Computed values

Mn1 Mo1 S4 (P6̄m2, no. 187) | r²SCAN+rVV10 | bulk elastic modulus 48 GPa
In3 La2 Pt4 Sn1 (P4̄m2, no. 115) | r²SCAN | Im ε_inter at ħω = 0.5 eV 86 | Im ε_inter at ħω = 0.75 eV 49 | Im ε_inter at ħω = 1 eV 33 | Im ε_inter at ħω = 1.25 eV 24 | Im ε_inter at ħω = 1.5 eV 20 | Im ε_inter at ħω = 2 eV 13
Al1 Rh1 Sr2 (R3m, no. 160) | r²SCAN+rVV10 | nearest-neighbour Rh–Al distance 2.46 Å | nearest-neighbour Sr–Al distance 3.29 Å | nearest-neighbour Sr–Rh distance 3.29 Å
Ag1 Eu1 P1 (P6₃/mmc, no. 194) | HSE | calculated E_g 0.0 eV
C₁₈H₃₂MnN₂O₈P₂ (P1̄, no. 2) | r²SCAN+rVV10 | average Bader volume per N atom 13.8 Å3 | average Bader volume per H atom 5.8 Å3 | average Bader volume per Mn atom 10.0 Å3 | average Bader volume per C atom 10.0 Å3 | average Bader volume per P atom 3.5 Å3 | average Bader volume per O atom 16.9 Å3
Mn5Ti(PO4)6 (P1) | r²SCAN+U | width of the fully spin-polarized energy window below the VBM 0.15 eV | opposite-spin conduction band edge above the CBM 0.78 eV
O3-NiO₂ | r²SCAN+U+rVV10 | energy separation ΔE to the next valence band 0.53 eV
ordered Sr₁.₅Ca₀.₅MnTiO₆ (Cmm2, no. 35) | r²SCAN+U | calcium electric field gradient (V_zz) -0.24 ×10²¹ V/m² | Ca-site field-gradient asymmetry parameter 0.00 | magnitude of C_Q(Ca) 0.233 MHz | highest-frequency Ca NQR line 0.050 MHz
Al9 Fe1 Sr1 (P6₃/mmc, no. 194) | r²SCAN | σ_abs/V for a small spherical nanoparticle in water at λ = 400–700 nm 9.1 μm²/μm³ | σ_abs/V for a small spherical nanoparticle in water at λ = 700–1350 nm 3.4 μm²/μm³
C1 Si6 V10 (P3̄1m, no. 162) | r²SCAN | V 3d electron count per atom (filled states) 4.1 | barycentre of the filled part of the V 3d band referenced to the Fermi energy -2.29 eV | Si 3p electron count per atom (filled states) 3.0 | barycentre of the filled part of the Si 3p band referenced to the Fermi energy -3.99 eV | C 2p electron count per atom (filled states) 3.3 | barycentre of the filled part of the C 2p band referenced to the Fermi energy -4.49 eV
Li3TaO4 (I4/mmm) | r²SCAN | ab-plane hole mass 1.4 m_0 | hole eff. mass (c direction) 8.6 m_0
C7H6ClFN2S (P-1) | r²SCAN+rVV10 | energy above the hull (EAH) 280 meV atom⁻¹ | atomization energy per atom 4.80 eV/atom | density 1.67 g cm⁻³
Ba3Zn3In8 (Immm) | r²SCAN | Im ε_inter at ħω = 3 eV 12 | Im ε_inter at ħω = 5 eV 3.7
C2 Ge1 Ta4 Zn1 (P6̄m2, no. 187) | r²SCAN | reflection dip wavelength λ_dip 460 nm | dip reflectance 43 %
C₁₈H₁₄ClP (P1̄, no. 2) | r²SCAN+rVV10 shifted to the HSE06 gap | E_onset (direct absorption, α = 1/μm) 4.20 eV | calculated onset energy in excess of the band gap E_g 0.03 eV | E_onset (direct absorption, α = 10/μm) 4.26 eV | direct absorption coefficient at 589 nm 0.00 per μm | ideal solar cell efficiency η (thickness L = 0.5 μm, direct absorption) 0.0 %
Pd5 Te1 Tl1 (P4/mmm, no. 123) | r²SCAN | nearest-neighbour Pd–Te distance 2.67 Å | shortest Pd–Pd bond length 2.87 Å | nearest-neighbour Pd–Tl distance 2.87 Å
Pt2 Rh1 Sb1 (Cmmm, no. 65) | r²SCAN | Fermi-level density of states g(E_F) in the presence of SOC 0.34 per eV per atom
Lu5 Rb1 Te8 (C2/m, no. 12) | r²SCAN+rVV10 | average volume per atom 34 A^3/atom
CrTe2 (C2/m) | r²SCAN+rVV10 | largest sphere-integrated spin magnetisation 3.24 Bohr magnetons
Cu2 F8 Na1 Sn1 (Cmmm, no. 65) | r²SCAN+U | Drude plasma energy ħΩ_p 0.62 eV | root mean square (RMS) electron velocity on the Fermi surface 0.82 ×10⁵ m/s | ρ_0λ product 113 ×10⁻¹⁶ Ω m² | ħω_p,min 0.05 eV | highest plasma frequency ω_p in any direction 1.06 eV | figure of merit ρλ along the optimal transport axis 39.7 ×10⁻¹⁶ Ω m²
Eu1 Ge1 Pd1 (P2₁/c, no. 14) | r²SCAN | 11 component of the elastic stiffness tensor in Voigt notation 92.3 GPa | 12 component of the elastic stiffness tensor in Voigt notation 21.5 GPa | 13 component of the elastic stiffness tensor in Voigt notation 46.1 GPa | 22 component of the elastic stiffness tensor in Voigt notation 79.7 GPa | 23 component of the elastic stiffness tensor in Voigt notation 59.2 GPa | 33 component of the elastic stiffness tensor in Voigt notation 102 GPa
Y2Ru (P-62m) | r²SCAN | fraction of incident sunlight absorbed by an opaque specimen 42 % | fraction of daylight transmitted by a 10-nm-thick film 17 % | energy width ΔE of the hyperbolic window 0.00 eV | interband ε_2 averaged over 800–2500 nm 43
Pd1 Sc1 Si2 (Cmcm, no. 63) | r²SCAN | DOS at the Fermi level 0.31 per eV per atom
CoPdO4 (Imm2) | r²SCAN+U | formation energy -0.7 eV/atom
C4 Nb1 Zr4 (I4/m, no. 87) | r²SCAN | σ_abs/V for a small spherical nanoparticle in water at λ = 400–700 nm 15 μm²/μm³ | σ_abs/V for a small spherical nanoparticle in water at λ = 700–1350 nm 7.3 μm²/μm³
Al3 La2 (Cmce, no. 64) | r²SCAN | Im ε_inter at ħω = 3 eV 12 | Im ε_inter at ħω = 5 eV 8.4
Fr1 Ge4 Li12 Na3 O16 (I4/m, no. 87) | r²SCAN | average volume per atom 11 A^3/atom
In3 La3 Ni2 (P6̄2m, no. 189) | r²SCAN | energy width ΔE of the hyperbolic window 0.00 eV | interband ε_2 averaged over 800–2500 nm 40
Cu3 Ge2 Sr1 (C2/m, no. 12) | r²SCAN | Drude plasma energy ħΩ_p 4.37 eV | root mean square (RMS) electron velocity on the Fermi surface 5.60 ×10⁵ m/s | ρ_0λ product 15.4 ×10⁻¹⁶ Ω m² | ħω_p,min 2.95 eV | highest plasma frequency ω_p in any direction 6.01 eV | figure of merit ρλ along the optimal transport axis 8.53 ×10⁻¹⁶ Ω m²
Ge1 In1 Pt2 (Pbcm, no. 57) | r²SCAN | energy width ΔE of the hyperbolic window 0.30 eV | interband ε_2 averaged over 800–2500 nm 33
NiFe3Sb2(PO4)6 (R3) | r²SCAN+U | magnitude of m_s(Ni) with SOC 1.72 Bohr magnetons | magnitude of m_s(Fe) with SOC 3.99 Bohr magnetons
Pd8AgAl2 (Immm) | r²SCAN | Im ε_inter at ħω = 0.5 eV 84 | Im ε_inter at ħω = 0.75 eV 57 | Im ε_inter at ħω = 1 eV 40 | Im ε_inter at ħω = 1.25 eV 31 | Im ε_inter at ħω = 1.5 eV 25 | Im ε_inter at ħω = 2 eV 19